Computed values

Formula  Symmetry  Case  Theory  ΔH<sub>sol</sub>(Po) [eV]  Heat of solution of polonium at its solubility limit [eV]  Misfit volume of Po [Å^3]  Binding energy between a vacancy and a solute Po atom [eV]
fluorite-type CoSi<sub>2</sub>  Fm-3m  single polonium impurity atom  r2SCAN  3.55  3.55  15.7  1.14